First-principles data

With r2SCAN meta-GGA, we obtain for ZrCo2B2 (space group #11) a reflectance (450 nm) of 53 %, a reflectance (550 nm) of 56 %, a reflectance (633 nm) of 57 % and a reflectance (650 nm) of 57 %.

Calculations on Zn2Ga3Al2 (space group #71) with r2SCAN meta-GGA yield a reflectance (450 nm) of 83 %, a reflectance (550 nm) of 84 %, a reflectance (633 nm) of 81 % and a reflectance (650 nm) of 82 %.

With r2SCAN meta-GGA, we obtain for YNiAuIn (space group #216) a reflectance (450 nm) of 38 %, a reflectance (550 nm) of 59 %, a reflectance (633 nm) of 63 % and a reflectance (650 nm) of 64 %.

Calculations on Au3GaAl (space group Pmmn) with r2SCAN meta-GGA yield a reflectance (450 nm) of 66 %, a reflectance (550 nm) of 71 %, a reflectance (633 nm) of 71 % and a reflectance (650 nm) of 71 %.

With r2SCAN meta-GGA, we obtain for Sr2Mg4InGe3 (space group #115) a reflectance (450 nm) of 49 %, a reflectance (550 nm) of 41 %, a reflectance (633 nm) of 39 % and a reflectance (650 nm) of 39 %.

With r2SCAN meta-GGA, we obtain for V6RhSi (space group Pm-3) a reflectance (450 nm) of 61 %, a reflectance (550 nm) of 67 %, a reflectance (633 nm) of 69 % and a reflectance (650 nm) of 70 %.

Calculations on La3Ni2Zn4 (space group #12) with r2SCAN meta-GGA yield a reflectance (450 nm) of 61 %, a reflectance (550 nm) of 59 %, a reflectance (633 nm) of 61 % and a reflectance (650 nm) of 62 %.

With r2SCAN meta-GGA, we obtain for HfRhPdGa (space group I-4m2) a reflectance (450 nm) of 51 %, a reflectance (550 nm) of 54 %, a reflectance (633 nm) of 50 % and a reflectance (650 nm) of 50 %.

With r2SCAN meta-GGA, we obtain for SrMg9Cu3 (space group C2/m) a reflectance (450 nm) of 74 %, a reflectance (550 nm) of 78 %, a reflectance (633 nm) of 78 % and a reflectance (650 nm) of 78 %.

With r2SCAN meta-GGA, we obtain for Fe2CoCuN (space group P4/mmm) a reflectance (450 nm) of 44 %, a reflectance (550 nm) of 44 %, a reflectance (633 nm) of 48 % and a reflectance (650 nm) of 48 %.

Calculations on Ag7In2Ga2 (space group #12) with r2SCAN meta-GGA yield a reflectance (450 nm) of 75 %, a reflectance (550 nm) of 78 %, a reflectance (633 nm) of 78 % and a reflectance (650 nm) of 78 %.

With r2SCAN meta-GGA, we obtain for Gd2Ag (space group I4/mmm) a reflectance (450 nm) of 51 %, a reflectance (550 nm) of 53 %, a reflectance (633 nm) of 50 % and a reflectance (650 nm) of 50 %.

With r2SCAN meta-GGA, we obtain for CaSc3Se4 (space group #123) a reflectance (450 nm) of 10 %, a reflectance (550 nm) of 8 %, a reflectance (633 nm) of 44 % and a reflectance (650 nm) of 48 %.

With r2SCAN meta-GGA, we obtain for CaCoRuP2 (space group #119) a reflectance (450 nm) of 46 %, a reflectance (550 nm) of 49 %, a reflectance (633 nm) of 46 % and a reflectance (650 nm) of 47 %.

With r²SCAN+rVV10, we obtain for ScTlPo2 (space group R-3m) a reflectance (450 nm) of 46 %, a reflectance (550 nm) of 44 %, a reflectance (633 nm) of 42 % and a reflectance (650 nm) of 42 %.

Calculations on AlTa6C3S6 (space group C2/m) with r2SCAN meta-GGA yield a reflectance (450 nm) of 35 %, a reflectance (550 nm) of 33 %, a reflectance (633 nm) of 32 % and a reflectance (650 nm) of 33 %.

With r2SCAN meta-GGA, we obtain for ScPd8Ga2 (space group C2/m) a reflectance (450 nm) of 54 %, a reflectance (550 nm) of 55 %, a reflectance (633 nm) of 58 % and a reflectance (650 nm) of 59 %.

With r2SCAN meta-GGA, we obtain for HfMoFe4 (space group #216) a reflectance (450 nm) of 58 %, a reflectance (550 nm) of 61 %, a reflectance (633 nm) of 61 % and a reflectance (650 nm) of 62 %.

With r2SCAN meta-GGA, we obtain for Ti6MoPd (space group I4/mmm) a reflectance (450 nm) of 55 %, a reflectance (550 nm) of 57 %, a reflectance (633 nm) of 57 % and a reflectance (650 nm) of 57 %.

Calculations on ScPdAgIn (space group #216) with r2SCAN meta-GGA yield a reflectance (450 nm) of 32 %, a reflectance (550 nm) of 39 %, a reflectance (633 nm) of 55 % and a reflectance (650 nm) of 59 %.

Calculations on Nb3Ga2N (space group P4132) with r2SCAN meta-GGA yield a reflectance (450 nm) of 49 %, a reflectance (550 nm) of 51 %, a reflectance (633 nm) of 55 % and a reflectance (650 nm) of 55 %.

Calculations on Ta4MoCr (space group #123) with r2SCAN meta-GGA yield a reflectance (450 nm) of 56 %, a reflectance (550 nm) of 53 %, a reflectance (633 nm) of 55 % and a reflectance (650 nm) of 55 %.

With r2SCAN meta-GGA, we obtain for MgAgZn3 (space group P21/m) a reflectance (450 nm) of 74 %, a reflectance (550 nm) of 72 %, a reflectance (633 nm) of 72 % and a reflectance (650 nm) of 72 %.

With r2SCAN meta-GGA, we obtain for RhGaSn3 (space group #12) a reflectance (450 nm) of 64 %, a reflectance (550 nm) of 66 %, a reflectance (633 nm) of 63 % and a reflectance (650 nm) of 63 %.

With r²SCAN+rVV10, we obtain for La2Pd2Te (space group #127) a reflectance (450 nm) of 42 %, a reflectance (550 nm) of 44 %, a reflectance (633 nm) of 50 % and a reflectance (650 nm) of 50 %.

With r2SCAN meta-GGA, we obtain for Pd3BBi (space group #221) a reflectance (450 nm) of 61 %, a reflectance (550 nm) of 55 %, a reflectance (633 nm) of 41 % and a reflectance (650 nm) of 39 %.

Calculations on SrMnGa2Ge (space group #123) with r2SCAN meta-GGA yield a reflectance (450 nm) of 50 %, a reflectance (550 nm) of 48 %, a reflectance (633 nm) of 51 % and a reflectance (650 nm) of 51 %.

Calculations on Ag (space group #166) with r2SCAN meta-GGA yield a reflectance (450 nm) of 91 %, a reflectance (550 nm) of 93 %, a reflectance (633 nm) of 94 % and a reflectance (650 nm) of 94 %.

Calculations on Sc4AsSe2 (space group Cmcm) with r2SCAN meta-GGA yield a reflectance (450 nm) of 32 %, a reflectance (550 nm) of 42 %, a reflectance (633 nm) of 42 % and a reflectance (650 nm) of 43 %.

With r2SCAN meta-GGA, we obtain for YSc2MgRh4 (space group #166) a reflectance (450 nm) of 35 %, a reflectance (550 nm) of 47 %, a reflectance (633 nm) of 58 % and a reflectance (650 nm) of 60 %.

With r2SCAN meta-GGA, we obtain for CaTiPt2Al (space group #119) a reflectance (450 nm) of 50 %, a reflectance (550 nm) of 50 %, a reflectance (633 nm) of 47 % and a reflectance (650 nm) of 46 %.

With r2SCAN meta-GGA, we obtain for RuB4 (space group Pmmn) a reflectance (450 nm) of 42 %, a reflectance (550 nm) of 45 %, a reflectance (633 nm) of 41 % and a reflectance (650 nm) of 41 %.